Simulation summary

| Crystal | Case | Functional | Remark | ⁷¹Ga quadrupole coupling constant (C_Q) [MHz] |
|---|---|---|---|---|
| amorphous InGaZnO4 quenched at 270 K/ps | Ga atom (bonded to 5 O at 1.82 to 2.12 Å), defect-free, quenched sample 8 | HSE06 on r²SCAN geometries | such values missed their lab check; a learned potential made the glass | 21.0 |